Simulation summary

r²SCAN on HSE06 geometries run on Hf1 O4 Zr1 (No. 7), substitutional Rh on the Hf site (RhHf), polar orthorhombic phase, Hf and Zr in alternate (001) planes, charge +1, spin 1, about C1 symmetry, nucleus: Zr with 7 O at 2.06 to 2.28 Å, 3.64 Å from the atom with the most spin (remark: hardly checked against measurements for such a metal; the isotropic part is numerically unsure by about 3 MHz; the isotropic part lacks core polarization; in a test radical the isotropic part was over 25% off the all-electron value) finished: ⁹¹Zr Fermi contact term A_iso = -5.04 MHz
RPBE on rescaled r²SCAN geometries run on hexagonal Ru (No. 194), interstitial O paired with Mo substituting for Ru, pair at 1.92 Å in a cell of 96 lattice sites, no bridging host atoms, 3 Ru in the first shell of O (remark: not checked against measurements) finished: binding energy E_b (positive values indicate an attractive interaction) = 0.467 eV
TASK run on Si on C's site near the interface of nitrided SiO2 on the polar faces of 4H-SiC, 6.4 Å into the 4H-SiC from interface 1, the Si face, (0001), of 4H-SiC against nitrided SiO2, at a site bonded to 4 Si (remark: one site in one model; the same calculation in HSE06 missed its lab check) finished: Fermi level above the 4H-SiC VBM at which charge states +1 and 0 have equal formation energy = 0.15 eV
HSE06 ΔSCF on r²SCAN geometries run on a-InGaZnO (In:Ga:Zn = 1:3:2), metal with a share of the trapped electrons at an O vacancy (charge 0) (remark: not checked against measurements; a learned potential made the glass; some sites include a lasting rearrangement of the glass) finished: In 3d core-level shift (CLS) averaged over 15 In sites and referenced to the mean In binding energy in the defect-free film = -0.39 eV, lowest shift in In 3d core-electron binding energy (ΔCEBE) among 15 indium sites, measured from the indium mean in the defect-free film = -0.74 eV, highest In 3d core-level shift among 15 In sites, relative to the mean In 3d binding energy of the defect-free film = 0.05 eV, 1-sigma scatter of the In 3d core-electron binding energy shift (ΔCEBE) across 15 sites where the atom concerned is indium = 0.24 eV, mean shift in In 3d core-electron binding energy (ΔCEBE) across the 6 sites whose first coordination shell is 3 O, measured from the In average in the defect-free film = -0.40 eV, mean shift in In 3d core-electron binding energy (ΔCEBE) across the 7 sites whose first coordination shell is 4 O, measured from the In average in the defect-free film = -0.34 eV
r2SCAN run on A-type La2O3, complex formed by substitutional Sr on the La site and H in an interstitial position (Sr_La–H_i), q = 0 finished: O Bader charge averaged over 2 atoms located 1.9 Å from the center of the defect = -1.40 e, QTAIM charge of a single O atom 2.4 Å away from the defect centre = -1.38 e, QTAIM charge of a single O atom 3.0 Å away from the defect centre = -1.44 e, QTAIM charge of a single O atom 3.1 Å away from the defect centre = -1.38 e, QTAIM charge of a single La atom 3.2 Å away from the defect centre = 2.08 e, QTAIM charge of a single O atom 3.3 Å away from the defect centre = -1.45 e
HSE06 run on hafnon (HfSiO4), complex formed by substitutional F on the O site and H in an interstitial position (F_O–H_i), charge +1, spin 1/2, about C1 symmetry, nucleus: O with 1 Si at 1.61 Å and 2 Hf at 2.15 to 2.25 Å, 2.06 Å from the atom with the most spin (remark: this charge is never the stable one) finished: p contribution to the site's PAW-sphere spin magnetisation = 0.070 electrons
HSE06 run on β-Si3N4, complex formed by substitutional P on the Si site and a N vacancy defect (PSi–VN), N site, CN = 3 (Si), d_avg = 1.74 Å, M = 1 μB (q = +1), 0 μB (q = 0) (remark: one charge is never the lowest (negative U); such barriers missed their lab check, and real ones can be far lower) finished: classical h⁺ capture barrier (CCD curve crossing, q_initial = 0) = 0.15 eV, activation barrier for capture of a hole at charge 0, Marcus model = 0.08 eV
DD-PBE0 on HSE06 geometries run on monoclinic ZrO2 (P21/c), Nb on Zr's site next to interstitial H, charge +1, spin 1/2, about C1 symmetry, nucleus: Zr with 7 O at 2.05 to 2.28 Å, 3.43 Å from the atom with the most spin (remark: hardly checked against measurements for such a metal; the isotropic part lacks core polarization) finished: ⁹¹Zr dipolar hyperfine term T (A∥ = a_iso + 2T) = -0.38 MHz
r²SCAN+rVV10 run on surface-fluorinated bixbyite-type Y2O3(111) with 3.1 F atoms/nm² in bridging positions, etch step *YF + *O + HF(g) + HF(g) → *YF-F + *O-H + HF(g) (HF splitting its H-F bond over YF and O, with a second HF as the proton's relay), at a site with one Y that starts bonded to O at 2.21, O at 2.27, O at 2.30, O at 2.32, O at 2.34 and F at 2.40 Å, 1.94 nm² cell (remark: not checked against measurements; no saddle was found) finished: activation energy barrier with the start of the path taken as zero = 0.00 eV, max(E_later − E_earlier) over all pairs of states on the reaction pathway, desorption included = 0.77 eV
HSE06 run on O vacancy near the interface of Hf0.5Zr0.5O2 on SiO2 on Si(001), 4.6 Å into the amorphous Hf0.5Zr0.5O2 from interface 2, the first interface of SiO2 with Hf0.5Zr0.5O2, at a site bonded to 2 Hf + 1 Zr, Fermi level at the VBM of Si, against O2 molecules (remark: one site in one model; a nearby site is lower; a lower state of another sort isn't counted; not checked against measurements) finished: formation energy (q = 0) = 6.02 eV
DD-r²SCAN run on rutile TiO2 (No. 136), substitutional W on the Ti site (WTi), total magnetic moment 1 μB for q = +1 and 2 μB for q = 0 (remark: depends on the cell's size; such values missed their lab check) finished: ΔE_rel at q = +1, initial geometry q = 0 = 0.86 eV, mean number of phonons emitted (Huang–Rhys factor) on relaxing in charge state +1 from the charge 0 geometry = 16, ħΩ (charge +1, +1/0 configuration coordinate) = 47 meV, ħΩ (charge 0, +1/0 configuration coordinate) = 40 meV
r²SCAN + Kubo-Greenwood on PBEsol geometries run on amorphous Ti72Si18C10, melt-quenched, atoms at rest (remark: this method missed its lab check on glasses; a learned potential made the glass) finished: resistivity at 0 K = 204 μΩ·cm
LAK on r²SCAN geometries run on amorphous indium zinc oxide with an atomic In:Zn ratio of 5:1, O atom (bonded to 2 In and 2 Zn at 1.97 to 2.18 Å), quenched sample no. 5, free of defects (remark: such values missed their lab check; a learned potential made the glass; the sign means little, as η is near 1) finished: nuclear quadrupole coupling constant C_Q of ¹⁷O = -1.38 MHz
HISS run on α-Al2O3, complex formed by substitutional Y on the Al site and an O vacancy defect (YAl–VO), M_tot = 0 μ_B at q = +2, M_tot = 1 μ_B at q = +1, metastable state at q = +1 finished: generalised configuration coordinate offset ΔQ between the +2 and +1 charge states = 1.69 amu^½ Å, max. atomic displacement, +2/+1 = 0.21 angstrom
r²SCAN+rVV10 run on Co(0001) surface, no adsorbates or surface termination groups, reaction H2O → OH* + H* (dissociative adsorption), 0.84 nm² surface cell finished: d(H–O) at the TS (bond cleaved) = 1.24 angstrom, minimum possible magnitude of the imaginary frequency at the saddle point = 1213 cm-1
r²SCAN molecular dynamics run on Al1 F3, recoil event initiated on the aluminum sublattice, α-AlF3, coordination 6 (F), 176-atom cell at 0 K, knock-on direction ≈3° from [0001] and 52° from the nearest bonded neighbour, miss distance 1.4 Å to the F atom 1.1 Å ahead, single run with 9.09 eV recoil energy finished: distance of the primary knock-on atom (PKA) from its initial position at 4.09 fs = 0.32 angstrom, distance of the primary knock-on atom (PKA) from its initial position at 5.49 fs = 0.42 angstrom, distance of the primary knock-on atom (PKA) from its initial position at 8.33 fs = 0.61 angstrom, distance of the primary knock-on atom (PKA) from its initial position at 11.43 fs = 0.78 angstrom, distance of the primary knock-on atom (PKA) from its initial position at 17.04 fs = 1.02 angstrom, distance of the primary knock-on atom (PKA) from its initial position at 24.65 fs = 1.23 angstrom